At the r2SCAN + SOC level, TlPHSe<sub>3</sub> [C2/m] shows a spin splitting ΔE<sub>VB</sub> of 0.00 meV, a coefficient α of the SOC-induced valence-band spin splitting of 0.00 eV Å, a conduction-electron spin splitting of 0.00 meV and a conduction-band spin-splitting constant α of 0.00 eV Å.
According to r2SCAN + SOC, silicon carbide (SiC) [P6<sub>3</sub>mc] has a spin splitting ΔE<sub>VB</sub> of 0.00 meV and a conduction-electron spin splitting of 0.00 meV.
According to r2SCAN + SOC, RbPbIBr<sub>2</sub> [P4/mbm] has a spin splitting ΔE<sub>VB</sub> of 0.00 meV, a coefficient α of the SOC-induced valence-band spin splitting of 0.00 eV Å, a conduction-electron spin splitting of 0.00 meV and a conduction-band spin-splitting constant α of 0.00 eV Å.
At the r2SCAN + SOC level, TaOIBrCl [C2/m] shows a spin splitting ΔE<sub>VB</sub> of 0.00 meV, a coefficient α of the SOC-induced valence-band spin splitting of 0.00 eV Å, a conduction-electron spin splitting of 0.00 meV and a conduction-band spin-splitting constant α of 0.00 eV Å.
At the r2SCAN + SOC level, titanium pyroarsenate (TiAs<sub>2</sub>O<sub>7</sub>) [C2/c] shows a spin splitting ΔE<sub>VB</sub> of 0.00 meV, a coefficient α of the SOC-induced valence-band spin splitting of 0.00 eV Å, a conduction-electron spin splitting of 0.00 meV and a conduction-band spin-splitting constant α of 0.00 eV Å.
At the r2SCAN + SOC level, Ag<sub>2</sub>S<sub>3</sub> [Fdd2] shows a spin splitting ΔE<sub>VB</sub> of 0.00 meV and a conduction-electron spin splitting of 0.00 meV.
According to r2SCAN + SOC, C<sub>4</sub>H<sub>8</sub>N<sub>2</sub>O [P2<sub>1</sub>/c] has a spin splitting ΔE<sub>VB</sub> of 0.00 meV, a coefficient α of the SOC-induced valence-band spin splitting of 0.00 eV Å, a conduction-electron spin splitting of 0.00 meV and a conduction-band spin-splitting constant α of 0.00 eV Å.
According to r2SCAN + SOC, LuInBr<sub>6</sub> [C2] has a spin splitting ΔE<sub>VB</sub> of 0.00 meV, a coefficient α of the SOC-induced valence-band spin splitting of 0.10 eV Å, a conduction-electron spin splitting of 0.00 meV and a conduction-band spin-splitting constant α of 0.06 eV Å.
At the r2SCAN + SOC level, Li<sub>2</sub>TlPS<sub>4</sub> [I-42m] shows a spin splitting ΔE<sub>VB</sub> of 0.00 meV and a conduction-electron spin splitting of 0.00 meV.
At the r2SCAN + SOC level, Bi<sub>2</sub>SnS<sub>4</sub> [C2/m] shows a spin splitting ΔE<sub>VB</sub> of 0.00 meV, a coefficient α of the SOC-induced valence-band spin splitting of 0.00 eV Å, a conduction-electron spin splitting of 0.00 meV and a conduction-band spin-splitting constant α of 0.00 eV Å.
At the r2SCAN + SOC level, B2O3 [R-3c] shows a spin splitting ΔE<sub>VB</sub> of 0.00 meV, a coefficient α of the SOC-induced valence-band spin splitting of 0.00 eV Å, a conduction-electron spin splitting of 0.00 meV and a conduction-band spin-splitting constant α of 0.00 eV Å.
According to r2SCAN + SOC, MgGe3Br8 [R-3m] has a spin splitting ΔE<sub>VB</sub> of 0.00 meV, a coefficient α of the SOC-induced valence-band spin splitting of 0.00 eV Å, a conduction-electron spin splitting of 0.00 meV and a conduction-band spin-splitting constant α of 0.00 eV Å.
At the r2SCAN + SOC level, NaBaNbSe<sub>4</sub> [P2<sub>1</sub>/m] shows a spin splitting ΔE<sub>VB</sub> of 0.00 meV, a coefficient α of the SOC-induced valence-band spin splitting of 0.00 eV Å, a conduction-electron spin splitting of 0.00 meV and a conduction-band spin-splitting constant α of 0.00 eV Å.
According to r2SCAN + SOC, Rb<sub>2</sub>Tl<sub>3</sub>InCl<sub>6</sub> [C2/m] has a spin splitting ΔE<sub>VB</sub> of 0.00 meV, a coefficient α of the SOC-induced valence-band spin splitting of 0.00 eV Å, a conduction-electron spin splitting of 0.00 meV and a conduction-band spin-splitting constant α of 0.00 eV Å.
According to r2SCAN + SOC, tungsten telluride (WTe<sub>2</sub>) [P-6m2] has a spin splitting ΔE<sub>VB</sub> of 59 meV and a conduction-electron spin splitting of 3 meV.
At the r2SCAN + SOC level, Fr3AuCl2 [Immm] shows a spin splitting ΔE<sub>VB</sub> of 0.00 meV, a coefficient α of the SOC-induced valence-band spin splitting of 0.00 eV Å, a conduction-electron spin splitting of 0.00 meV and a conduction-band spin-splitting constant α of 0.00 eV Å.
According to r2SCAN + SOC, Rb<sub>2</sub>Be(SO<sub>4</sub>)<sub>2</sub>·2H<sub>2</sub>O [P2<sub>1</sub>/c] has a spin splitting ΔE<sub>VB</sub> of 0.00 meV, a coefficient α of the SOC-induced valence-band spin splitting of 0.00 eV Å, a conduction-electron spin splitting of 0.00 meV and a conduction-band spin-splitting constant α of 0.00 eV Å.
According to r2SCAN + SOC, CaPbI<sub>4</sub> [C2/m] has a spin splitting ΔE<sub>VB</sub> of 0.00 meV, a coefficient α of the SOC-induced valence-band spin splitting of 0.00 eV Å, a conduction-electron spin splitting of 0.00 meV and a conduction-band spin-splitting constant α of 0.00 eV Å.
According to r2SCAN + SOC, C<sub>10</sub>H<sub>7</sub>F<sub>3</sub>O<sub>3</sub> [P-1] has a spin splitting ΔE<sub>VB</sub> of 0.00 meV, a coefficient α of the SOC-induced valence-band spin splitting of 0.00 eV Å, a conduction-electron spin splitting of 0.00 meV and a conduction-band spin-splitting constant α of 0.00 eV Å.
According to r2SCAN + SOC, C16H19IO3S [P-1] has a spin splitting ΔE<sub>VB</sub> of 0.00 meV, a coefficient α of the SOC-induced valence-band spin splitting of 0.00 eV Å, a conduction-electron spin splitting of 0.00 meV and a conduction-band spin-splitting constant α of 0.00 eV Å.
At the r2SCAN + SOC level, Tl<sub>3</sub>CeBr<sub>2</sub>Cl<sub>6</sub> [P2/m] shows a spin splitting ΔE<sub>VB</sub> of 0.00 meV, a coefficient α of the SOC-induced valence-band spin splitting of 0.00 eV Å, a conduction-electron spin splitting of 0.00 meV and a conduction-band spin-splitting constant α of 0.00 eV Å.
According to r2SCAN + SOC, YScSi<sub>2</sub>O<sub>7</sub> [C2] has a spin splitting ΔE<sub>VB</sub> of 0.00 meV and a conduction-electron spin splitting of 0.00 meV.
At the r2SCAN + SOC level, KLiCdS<sub>2</sub> [C2/m] shows a spin splitting ΔE<sub>VB</sub> of 0.00 meV, a coefficient α of the SOC-induced valence-band spin splitting of 0.00 eV Å, a conduction-electron spin splitting of 0.00 meV and a conduction-band spin-splitting constant α of 0.00 eV Å.
At the r2SCAN + SOC level, IrAs<sub>3</sub>O<sub>9</sub> [P-1] shows a spin splitting ΔE<sub>VB</sub> of 0.00 meV, a coefficient α of the SOC-induced valence-band spin splitting of 0.00 eV Å, a conduction-electron spin splitting of 0.00 meV and a conduction-band spin-splitting constant α of 0.00 eV Å.